Computed values

RPBE//rev-vdW-DF2 run on reaction Ru(chd)(CO)3* → Ru(CO)3* + chd* on Ru(0001) precovered with 3.8 CO per nm², 1.59 nm² cell, chd: 1,3-cyclohexadiene (remark: only an estimate, as no saddle converged; the clean surface's value is doubtful) finished: transition-state destabilization relative to the clean surface, both energies referenced to the gas (positive = less stable) = 0.77 eV
r²SCAN+rVV10//rev-vdW-DF2 run on NH3* dissociation into NH2* + H* on the Mo(110) surface at an acac coverage of 2.3 nm⁻², 1.75 nm² cell, acac: acetylacetonate (remark: the same calculation in rev-vdW-DF2 missed its lab check on clean surfaces' barriers; the layer has a lower arrangement that the search missed; the clean surface's cell may differ in width) finished: transition-state destabilization relative to the clean surface, both energies referenced to the gas (positive = less stable) = -0.01 eV